Computed values

* gas-phase conversion of the N,N'-dimethylacetamidinate complex Ir(Me-amd)(CO) to IrH(Me-amd)(OH)(CO) by oxidative addition of H2O, Me-amd: N,N'-dimethylacetamidinate: r²SCAN-D4//ωB97X-D3(BJ) (remark: the same calculation in ωB97M-V missed its lab check on transition metals' reaction enthalpies) reaction enthalpy at 298 K -140.2 kJ/mol
* abstraction reaction Si(OCH3)4 + F → Si(OCH2)(OCH3)3 + HF in the gas phase: ωB97M-V//ωB97X-D3(BJ) reaction enthalpy at 298 K -156.5 kJ/mol, Gibbs energy of reaction at 100 °C and 1 bar -168.2 kJ/mol, Gibbs energy of reaction at 200 °C and 1 bar -171.9 kJ/mol, Gibbs energy of reaction at 300 °C and 1 bar -175.8 kJ/mol, Gibbs energy of reaction at 400 °C and 1 bar -179.8 kJ/mol
* gas-phase protolysis Ir(EtCp)(CO)2 + HI → IrI(CO)2 + EtCpH, EtCpH: 1-ethylcyclopentadiene: PW6B95-D3(BJ)//ωB97X-D3(BJ) (remark: the same calculation in ωB97M-V missed its lab check on transition metals' reaction enthalpies) reaction enthalpy at 298 K 78.4 kJ/mol
* gas-phase proton-transfer ligand exchange between WO2Cl2 and (CH3)2NNH2 forming WO2(CH3N(CH3)NH)Cl + HCl: PBE0-D3(BJ)//ωB97X-D3(BJ) (remark: the same calculation in ωB97M-V missed its lab check on transition metals' reaction enthalpies) reaction enthalpy at 298 K -3.7 kJ/mol
* the gas-phase abstraction Rh(EtCp)(CO)2 + H → Rh(cyclo[C(CHCH3)CHCHCHCH])(CO)2 + H2: ωB97M-V//ωB97X-D3(BJ) (remark: this method missed its lab check on transition metals' reaction enthalpies) reaction enthalpy at 298 K -61.7 kJ/mol, Gibbs energy of reaction at 100 °C and 1 bar -71.4 kJ/mol, Gibbs energy of reaction at 200 °C and 1 bar -74.0 kJ/mol, Gibbs energy of reaction at 300 °C and 1 bar -76.7 kJ/mol, Gibbs energy of reaction at 400 °C and 1 bar -79.5 kJ/mol
* gas-phase reaction between Sc(N(CH3)2)3 and Al(CH3)3 that forms Sc(N(CH3)2)2(CH3) and Al(N(CH3)2)(CH3)2: PW6B95-D3(BJ)//ωB97X-D3(BJ) (remark: not checked against measurements) reaction enthalpy at 298 K 15.8 kJ/mol
* protonolysis reaction MoCl3F(g) + HF(g) → MoCl2F2(g) + HCl(g): CCSD(T)//ωB97X-D3(BJ) (remark: the same calculation in ωB97M-V missed its lab check on transition metals' reaction enthalpies) reaction enthalpy at 298 K 19.4 kJ/mol
* the gas-phase protolysis Ti(CH3)Cl3 + N2H4 → Ti(NH2NH)Cl3 + CH4: PBE0-D3(BJ)//ωB97X-D3(BJ) (remark: the same calculation in ωB97M-V missed its lab check on transition metals' reaction enthalpies) reaction enthalpy at 298 K -156.1 kJ/mol
* gas-phase formation of SnHCl and SiHCl3 from SnCl2 and SiH2Cl2 via ligand exchange: r²SCAN-D4//ωB97X-D3(BJ) (remark: not checked against measurements) reaction enthalpy at 298 K 58.1 kJ/mol
* the gas-phase protolysis InF2I + HI → InFI2 + HF: PBE0-D3(BJ)//ωB97X-D3(BJ) reaction enthalpy at 298 K -92.2 kJ/mol
* protonolysis reaction ZrF4 + (CH3)3CNH2 → Zr((CH3)3CNH)F3 + HF in the gas phase: PBE0-D3(BJ)//ωB97X-D3(BJ) (remark: the same calculation in ωB97M-V missed its lab check on transition metals' reaction enthalpies) reaction enthalpy at 298 K 92.9 kJ/mol
* protonolysis reaction Pt(CH3)2(CO)2(g) + CH3CH2OH(g) → Pt(CH3CH2O)(CH3)(CO)2(g) + CH4(g): CCSD(T)//ωB97X-D3(BJ) (remark: the same calculation in ωB97M-V missed its lab check on transition metals' reaction enthalpies) reaction enthalpy at 298 K -16.7 kJ/mol
* gas-phase formation of MoClF4 and TiCl3F from MoF5 and TiCl4 via ligand exchange: CCSD(T)//ωB97X-D3(BJ) (remark: not checked against measurements) reaction enthalpy at 298 K -23.5 kJ/mol
* gas-phase formation of RuHF4 and GeH3F from RuF5 and GeH4 via ligand exchange: PBE0-D3(BJ)//ωB97X-D3(BJ) (remark: not checked against measurements) reaction enthalpy at 298 K -135.4 kJ/mol
* the gas-phase addition CrO2Cl2 + HI → CrO(OH)Cl2I: ωB97M-V//ωB97X-D3(BJ) (remark: not checked against measurements; hybrids probably favor this open-shell state too much) reaction enthalpy at 298 K -47.7 kJ/mol, Gibbs energy of reaction at 100 °C and 1 bar -2.2 kJ/mol, Gibbs energy of reaction at 200 °C and 1 bar 10.2 kJ/mol, Gibbs energy of reaction at 300 °C and 1 bar 22.6 kJ/mol, Gibbs energy of reaction at 400 °C and 1 bar 34.8 kJ/mol
* protonolysis reaction SiBr2I2(g) + HI(g) → SiBrI3(g) + HBr(g): PBE0-D3(BJ)//ωB97X-D3(BJ) reaction enthalpy at 298 K 6.9 kJ/mol